Calculated properties

According to DFT (r2SCAN), BaCrO₄ (I4₁/amd) has a formation enthalpy of -2.48 eV/atom. In experiments on BaCrO4 (Pnma), the formation enthalpy is -1428 kJ/mol (298 K).

According to DFT (r2SCAN), a Hᵢ× center in SrSnP₂O₈ (P3̄) (36-atom simulation cell) has a largest atomic shift in the host crystal of 0.679 angstrom.

At the DFT (LDA) level, the (112̄0) facet of PbSnSSe (R3m) (slab thickness = 4.2 Å) (remark: doubtful: the cells may differ in a second way, such as a distortion that only some of them made, so their differences needn't come from the stated change) shows a theoretical E_gap of 1.21 eV.

According to DFT (r2SCAN), the (0 0 1) facet of GdRuO₄ (P2₁/c) (slab thickness = 10.8 Å) (remark: not the ground state; doubtful) has an E_vac − E_CBM of 4.58 eV.

At the optB88-vdW level, Pb substituting for In (next to 2 P and 2 Sb) in In4P3Sb (Pmm2) (1 in 16) (remark: doubtful: it includes the strain energy of another functional's geometry) shows an energy of substitution of 1.09 eV.

At the DFT (r2SCAN) level, the (112̄0) facet of CaLa₂P (R3̄m) (slab thickness = 8.0 Å) shows a surface energy γ of 0.79 J m-2.

At the DFT (r2SCAN) level, the (0001) surface of Cu3In (P63/mmc) (6.4 Å film) shows a surface energy γ of 1.13 J m-2.

At the PET-OMAD-S (machine-learned potential) level, Rh2PdSn (I4/mmm) (remark: without LO-TO splitting) shows a highest-frequency Γ mode without LO–TO splitting of 220 cm⁻¹.

At the hybrid DFT (HSE06) level, Hf substituting for Y in YCo2AlC (Cmcm) (1 in 6) shows a DOS near EF (about ±0.4 eV) of 0.351 states/eV per atom.

At the DFT (r2SCAN) level, Sc₃Al₅Ir₄Co₂Ni₂ (Pm) shows a DOS near EF (about ±0.4 eV) of 0.293 states/eV per atom, a spin polarization P close to the Fermi level of 38.99 % and a max. atomic spin moment ms of 1.310 μ_B.

According to DFT (r2SCAN), Ga substituting for Sn in EuCdSn (P63mc) (1 in 12) has a spin polarization P close to the Fermi level of 95.73 %, a net spin magnetization integrated over the cell of 83.66 μ_B and a max. atomic spin moment ms of 6.929 μ_B.

According to hybrid DFT (HSE06), the (1 1 0) facet of MgHfZn₂ (Fm3̄m) (slab thickness = 9.1 Å) has an E_vac − EF of 4.39 eV.

According to BEEF-vdW, the (101) surface of ScTi2Ga4 (I4/mmm) (4.2 Å film) (remark: doubtful: it includes the strain energy of another functional's geometry) has a surface energy γ of 1.43 J m-2.

At the rVV10 level, a Sc_Ru center in CsCl-type RuAl (substitution level 1/16) shows a DOS near EF (about ±0.4 eV) of 0.765 states/eV per atom.

According to rVV10, α-Nb₃Br₈ has a DOS near EF (about ±0.4 eV) of 0.258 states/eV per atom.

According to r2SCAN+rVV10, a 2D form of Zr₂Pt₃Se₁₀ (C2/m) (2 monolayers) has an effective mass of electrons of 0.62 m₀.

At the DFT (PBEsol) level, MoRu₃Al₂ (P4/mmm) shows a DOS near EF (about ±0.2 eV) of 0.654 states/eV per atom, a Hill-averaged shear modulus GH of 112.5 GPa, a Young's modulus (Voigt–Reuss–Hill average) of 292.3 GPa, an elastic tensor component C11 of 351.9 GPa, an elastic tensor component C12 of 164.7 GPa and an elastic tensor component C13 of 200.6 GPa.

At the r2SCAN-L level, a 2D form of WSeTe (Pmmn) (2 monolayers) shows an E_vac − E_CBM of 3.71 eV.

According to DFT (r2SCAN), a neutral Ni-on-Cu antisite in Ti2Ni3Cu3 (R32) (32-atom cell) has a DOS near EF (about ±0.4 eV) of 0.484 states/eV per atom.

According to DFT (PBEsol), a neutral V vacancy (site 1 of 8) in V2IrCoSi2 (Pm) (48-atom cell) has a net spin magnetization integrated over the cell of 1 μ_B and a max. atomic spin moment ms of 0.309 μ_B.

According to MS2, Nb₃GaC (Cmcm) (remark: doubtful: it includes the strain energy of another functional's geometry) has a formation enthalpy of -0.57 eV/atom.

At the DFT (PBEsol) level, a Ga_Al× center (site 5 of 5) in ordered Ga₀.₁₂₅Al₀.₈₇₅N (Amm2) (64-atom cell, μi = μi(pure element)) (remark: doubtful: the cell isn't fully relaxed) shows a defect formation enthalpy ΔHf of 2.27 eV.

At the PET-OMAD-S (machine-learned potential) level, Zr₄RuRh (P4/mmm) (remark: without LO-TO splitting) shows a highest-frequency Γ mode without LO–TO splitting of 234 cm⁻¹.

According to DFT (r2SCAN), a Sn_As center in TaNbCAs (P3̄m1) (substitution level 1/8) has a cell parameter a of 3.336 angstrom, a lattice constant c of 12.01 angstrom, an avg. dopant–NN distance (6 neighbors) of 2.776 angstrom and a change in average atomic volume of 1.287 %.

At the AM05 level, the (101̄0) facet of Ag₅Se (P6̄2m) (slab thickness = 17.5 Å) shows an E_vac − EF of 4.90 eV.

At the PBEsol+DMFT level, Ni₃Sn₂Sb (Cmcm) shows a largest screened d-shell local moment in the paramagnetic phase of 0.055 μ_B, a highest instantaneous on-site magnetic moment of the d electrons of 0.969 μ_B and a quasi-particle mass in units of the bare band mass of 1.227.

At the DFT (r2SCAN) level, a thin (100)-oriented layer of TiCo₄Ge₆ (about 9 Å thick, orientation given in the ordered crystal's axes, with iridium in place of the outermost cobalt) shows a DOS near EF (about ±0.2 eV) of 0.574 states/eV per atom.

At the vdW-DF2 level, ordered Cd₀.₆Zn₀.₄S₀.₆Te₀.₄ (Cm) shows a theoretical E_gap of 0.36 eV.

According to DFT (r2SCAN), L10 CoPt (P4/mmm) has a mass density of 15.78 g cm⁻³, a mean NN distance of 2.657 angstrom, a mean nearest-neighbour (NN) distance of cobalt for a coordination number of 12 of 2.664 angstrom and a mean nearest-neighbour (NN) distance of platinum for a coordination number of 12 of 2.664 angstrom. In the lab, CoPt (phase not stated) shows a density of 15.7 g/cm³ (X-ray density).

According to DFT (PBEsol), a Ptᵢ× center in vacancy-ordered double perovskite Cs₂PtI₆ (36-atom simulation cell) (remark: doubtful) has a net spin magnetization integrated over the cell of 0.251 μ_B and a max. atomic spin moment ms of 0.034 μ_B.

According to DFT (PBEsol), a Hg_Al center in La₂ScAlO₆ (P2₁/c) (substitution level 1/4) (remark: doubtful: the moment doesn't fit the electron count, so bands are partly filled on this k-mesh) has a theoretical largest gap near EF of 3.106 eV and a theoretical E_LUMO − E_HOMO of 0.000 eV.

At the hybrid DFT (HSE06) level, the (10-10) surface of TaMo5 (P-3m1) (3.9 Å film) shows a theoretical E_gap of 0.00 eV.